Simulation summary

## Hf3ZrC3N (Cm)
PBEsol results
remark: doubtful: it relaxed to a cell whose proportions differ from the given one's by over 8%
DOS within ~0.4 eV of EF: 0.173 states/eV per atom

## 1T-TiSe2, substitutional Si on the Ti site, 1 in 9
SOGGA results
DOS within ~0.4 eV of EF: 0.359 states/eV per atom

## Mg2Fe3P (R-3m), neutral P vacancy, 24-atom cell
PBEsol+SOC results
remark: not the ground state
DOS within ~0.4 eV of EF: 0.907 states/eV per atom
net spin magnetisation per cell: 22.89 Bohr magnetons
maximum local spin moment: 2.195 Bohr magnetons
magnitude of the largest atomic orbital magnetic moment: 0.073 Bohr magnetons

## MgZrCu4 (F-43m), neutral Mg vacancy, 24-atom cell
r2SCAN results
DOS within ~0.4 eV of EF: 0.525 states/eV per atom

## SnGe2Si4 (P1)
LDA results
DOS within ~0.4 eV of EF: 0.114 states/eV per atom

## Ti2CoNi2Si10 (R-3m)
LDA results
DOS within ~0.4 eV of EF: 0.312 states/eV per atom

## Ga5AlN5As (Cm), substitutional O on the N site (site 3 of 5), 1 in 15
HSEsol results
DOS within ~0.4 eV of EF: 0.060 states/eV per atom

## 1T'-TaTe2 (C2/m), La substituting for Ta (site 2 of 2), 5.56% La
r2SCAN+D3(BJ)-ATM+SOC results
remark: doubtful: the cells may differ in a second way, such as a distortion that only some of them made, so their differences needn't come from the stated change
DOS within ~0.4 eV of EF: 0.409 states/eV per atom

## Hf4ZrSe6Te4 (P3m1), neutral O at an interstitial site, 45-atom cell
PBEsol results
DOS within ~0.4 eV of EF: 0.236 states/eV per atom

## In2Se (P63/mmc), neutral Se vacancy, 24-atom cell
rMS-RPBEl results
DOS within ~0.4 eV of EF: 0.345 states/eV per atom

## VW5N6 (P-6m2), neutral W vacancy (site 2 of 3), 48-atom cell
r2SCAN+SOC results
DOS within ~0.4 eV of EF: 0.388 states/eV per atom

## Ti2Ni2Ga (P4/mbm), neutral Ga-on-Ti antisite defect, 30-atom cell
PBEsol results
DOS within ~0.4 eV of EF: 0.667 states/eV per atom

## AuIn3SnSb (Pmm2), substitutional Zn on the Sn site, 1 in 4
HSE06 results
DOS within ~0.4 eV of EF: 0.374 states/eV per atom

## Ba2CoAgN (P4/mmm)
r2SCAN+SOC results
DOS within ~0.4 eV of EF: 0.469 states/eV per atom

## Nb5VIrAu (Pmm2)
LDA results
DOS within ~0.4 eV of EF: 1.007 states/eV per atom

## Cu6Zn6In (C2/m), neutral Zn vacancy (site 1 of 3), 26-atom cell
HSE06 results
DOS within ~0.4 eV of EF: 0.221 states/eV per atom